Calculated properties

hexagonal Be2GaN2Cl (P-6m2) was studied in PET-OMAD-S+D3(BJ) (machine-learned potential), where its softest optical mode frequency at q = 0 (negative if unstable) equals -178.1 cm⁻¹.